Simulation summary

AlB<sub>3</sub>N<sub>2</sub>P<sub>2</sub> in Imm2, orthorhombic; PET-OMat-S (machine-learned potential); volume: 14.7 Å³ per atom